DFT results

[ωB97M-V without VV10//ωB97X-D3(BJ)] gaseous TaBr2, name: tantalum dibromide (remark: not checked against measurements; a ground state's spin is unsure): electronic contribution to the mean static polarizability = 13.4 Å^3
[ωB97M-V without VV10//ωB97X-D3(BJ)] gaseous HfF3(OH), name: trifluoro(hydroxo)hafnium (remark: not checked against measurements): electronic contribution to the mean static polarizability = 5.82 Å^3
[ωB97M-V without VV10//ωB97X-D3(BJ)] gaseous MnH(CO)4, name: tetracarbonylhydridomanganese (remark: not checked against measurements): electronic contribution to the mean static polarizability = 13.5 Å^3
[ωB97M-V without VV10//ωB97X-D3(BJ)] gaseous SnBr4, name: tin tetrabromide (remark: not checked against measurements): electronic contribution to the mean static polarizability = 18.7 Å^3
[ωB97M-V without VV10//ωB97X-D3(BJ)] gaseous Sb(SH)3, name: tris(sulfanyl)antimony (remark: not checked against measurements): electronic contribution to the mean static polarizability = 16.4 Å^3
[ωB97M-V without VV10//ωB97X-D3(BJ)] gaseous TeOF3, name: trifluorooxotellurium (remark: not checked against measurements): electronic contribution to the mean static polarizability = 6.20 Å^3
[ωB97M-V without VV10//ωB97X-D3(BJ)] gaseous CrO2H(OiPr), name: hydrido(isopropoxo)dioxochromium (remark: not checked against measurements): electronic contribution to the mean static polarizability = 12.2 Å^3
[ωB97M-V without VV10//ωB97X-D3(BJ)] gaseous SiHMe(OEt)2, name: diethoxy(methyl)silane (DEMS) (remark: not checked against measurements): electronic contribution to the mean static polarizability = 14.3 Å^3
[ωB97M-V without VV10//ωB97X-D3(BJ)] gaseous Pt(CO)2(NH3), name: amminedicarbonylplatinum (remark: not checked against measurements): electronic contribution to the mean static polarizability = 12.0 Å^3
[ωB97M-V without VV10//ωB97X-D3(BJ)] gaseous BEt2Cl, name: chlorodiethylborane (remark: not checked against measurements): electronic contribution to the mean static polarizability = 11.7 Å^3
[ωB97M-V without VV10//ωB97X-D3(BJ)] gaseous NiF3, name: nickel trifluoride (remark: not checked against measurements): electronic contribution to the mean static polarizability = 4.89 Å^3
[ωB97M-V without VV10//ωB97X-D3(BJ)] gaseous CrI, name: chromium monoiodide (remark: not checked against measurements): electronic contribution to the mean static polarizability = 11.6 Å^3